## SiC (F-43m, cubic), PKA on the C sublattice, bonded to 4 Si, 184-atom cell at 0 K, kicked along [0.17 -1 0.01], 48° from pointing at a bonded neighbour, on a line that passes 0.7 Å from the C atom 4.3 Å ahead
r2SCAN molecular dynamics results
remark: not checked against measurements
stored energy of the relaxed damage for a recoil energy of 20.6 eV: 11.51 eV

## HfO2, PKA on the O sublattice, monoclinic baddeleyite structure, axes a < b < c, β = 99°, bonded to 4 Hf, 192-atom cell at 0 K, kicked about 3° off [-100], 43° from pointing at a bonded neighbour, on a line that passes 1.2 Å from the O atom 2.2 Å ahead, one trajectory after a recoil of 20.6 eV
PBEsol on r2SCAN geometries results
remark: not checked against measurements
excess energy of the relaxed damaged cell over the undamaged cell: 5.07 eV

## MgO (Fm-3m, cubic), PKA on the O sublattice, bonded to 6 Mg, 184-atom cell at 0 K, kicked about 3° off [100], 3° from pointing at a bonded neighbour, on a line that passes 0.1 Å from the Mg atom 2.1 Å ahead, one trajectory after a recoil of 106 eV
RPBE on r2SCAN geometries results
remark: not checked against measurements
excess energy of the relaxed damaged cell over the undamaged cell: 10.17 eV

## ordered Si0.5Ge0.5 (F-43m, cubic), PKA on the Ge sublattice, bonded to 4 Si, 144-atom cell at 0 K, kicked along [1 0.08 0.09], 55° from pointing at a bonded neighbour, on a line that passes 1.4 Å from the Si atom 4.4 Å ahead
r2SCAN molecular dynamics results
remark: not checked against measurements
stored energy of the relaxed damage for a recoil energy of 20.6 eV: 6.86 eV

## Si3N4, recoiling N atom, β-Si3N4 structure, on a threefold axis, bonded to 3 Si, 182-atom cell at 0 K, kicked along [-0.17 -0.01 0.19 -1], 70° from pointing at a bonded neighbour, on a line that passes 1.2 Å from the N atom 3.8 Å ahead, one trajectory after a recoil of 15.7 eV
HSE06 on r2SCAN geometries results
remark: not checked against measurements
excess energy of the relaxed damaged cell over the undamaged cell: 8.42 eV